Crystal; Space group; Case; Theory; Remark; Substitution energy E_sub [eV]
H6AlO4I; No. 15; point defect Hg_Al, site fraction 1/4; LDA; doubtful: it includes the strain energy of another functional's geometry; 9.4
Hf2Te3; No. 148; point defect P_Te, site fraction 1/18; HSE06; doubtful: it includes the strain energy of another functional's geometry; -0.3
TlCaI3; -; point defect Cd_Tl in a sheet, site fraction 1/6; r²SCAN+rVV10; doubtful: it includes the strain energy of another functional's geometry; 1.3
BiAgCs2Br6; No. 225; point defect Sb_Bi, site fraction 1/4; SevenNet-l3i5+D3(BJ) (machine-learned potential); -; 0.5